First-principles data

Task: estimate the r2SCAN+rVV10 result for monoclinic Tl$_3$PaU$_2$Se$_6$ [C2/m].
Answer: sizes of spin moments (with spin-orbit coupling, Pa) 1.11 μB and sizes of spin moments (with spin-orbit coupling, U) 2.47 μB

Task: estimate the r2SCAN meta-GGA result for LaY2Cu [P4mm].
Answer: absorption of a small sphere in water (400 to 700 nm) 22 μm²/μm³ and absorption of a small sphere in water (700 to 1350 nm) 5.6 μm²/μm³

Task: estimate the r2SCAN meta-GGA result for orthorhombic Sr$_3$AlSn$_2$ [Pnma].
Answer: calculated band gap with spin-orbit coupling 0.00 eV

Q: What does r2SCAN meta-GGA give for Rb2BeO2 [C2/m]?
A: The nearest neighbours (Be–O) is 1.50 Å and the nearest neighbours (Rb–O) is 2.72 Å.

Task: estimate the r2SCAN meta-GGA result for CuPt$_{2}$B [Cmcm, No. 63].
Answer: states at the Fermi level per eV per atom of its element (Pt 5d) 0.21, states at the Fermi level per eV per atom of its element (Cu 3d) 0.12 and states at the Fermi level per eV per atom of its element (B 2p) 0.19

Q: What does r2SCAN meta-GGA give for monoclinic GaAl$_2$N$_3$ [Cc]?
A: The elastic constant (C11) is 412 GPa, the elastic constant (C12) is 121 GPa, the elastic constant (C13) is 83.9 GPa, the elastic constant (C22) is 412 GPa, the elastic constant (C23) is 84.2 GPa and the elastic constant (C33) is 450 GPa.

Q: What does r2SCAN shifted to the HSE06 gap give for rhombohedral Ga$_3$Sn(BO$_3$)$_4$ [R32]?
A: The refractive index at long wavelengths is 2.17, the electronic permittivity is 4.73, the refractive index at 589 nm is 1.67, the birefringence at long wavelengths is 0.276, the birefringence at 589 nm is 0.092 and the onset of direct absorption at 1 per μm is 1.34 eV.

Task: estimate the HSE06 hybrid DFT result for triclinic InU$_3$O$_{10}$ [P-1].
Answer: sizes of the largest moments within atomic spheres (U) 0.85 μB

Task: estimate the r2SCAN meta-GGA result for SrAl4S7 [Pmn21].
Answer: elastic constant (C44) 14.7 GPa, elastic constant (C55) 7.9 GPa and elastic constant (C66) 8.7 GPa

Task: estimate the r2SCAN meta-GGA result for orthorhombic Sc$_2$IrSi [Amm2].
Answer: calculated band gap with spin-orbit coupling 0.00 eV

Task: estimate the HSE06 hybrid DFT result for rhombohedral TlAc(SeO$_3$)$_2$ [R-3].
Answer: calculated band gap 4.87 eV

Q: What does r2SCAN meta-GGA give for tetragonal KNpF$_8$ [P4/nmm]?
A: The energy above hull is 5 meV/atom, the cohesive energy is 4.16 eV/atom, the density is 4.86 g/cm³ and the formation energy with spin-orbit coupling is -2.971 eV/atom.